r2SCAN+rVV10 gives Sr3TeSe2 [P-3m1] (for T = 300 K) a lattice contribution to the thermal conductivity along a within one grain of size 100 nm of 5.8 W/(m·K), a single-grain lattice thermal conductivity κl (b axis, 100 nm grain) of 5.8 W/(m·K) and a grain-interior phonon thermal conductivity parallel to c at 100 nm grain size of 5.6 W/(m·K).
DFT (r2SCAN) predicts that Mg2InNbN4 [Pmn21] has an elastic modulus c11 of 233 GPa, an elastic modulus c12 of 109 GPa, an elastic modulus c13 of 101 GPa, an elastic modulus c22 of 217 GPa, an elastic modulus c23 of 92.5 GPa and an elastic modulus c33 of 181 GPa.
HSE06 + spin-orbit coupling predicts that electrons as charge carriers in Ca2In2S5 [P-3m1] has a Seebeck coefficient (1e+18 cm⁻³ doping, 900 K) of -466 uV/K, a Seebeck coefficient (1e+19 cm⁻³ doping, 900 K) of -271 uV/K and a Seebeck coefficient (1e+20 cm⁻³ doping, 900 K) of -100 uV/K.
HSE06 + spin-orbit coupling predicts that holes in Sr2NF [Fd-3m] (remark: The holes are so heavy that they may hop rather than move in bands, which the calculation assumes) has a Seebeck coefficient (1e+18 cm⁻³ doping, 600 K) of 878 uV/K, a Seebeck coefficient (1e+19 cm⁻³ doping, 600 K) of 680 uV/K, a Seebeck coefficient (1e+20 cm⁻³ doping, 600 K) of 482 uV/K and a Seebeck coefficient (1e+21 cm⁻³ doping, 600 K) of 287 uV/K.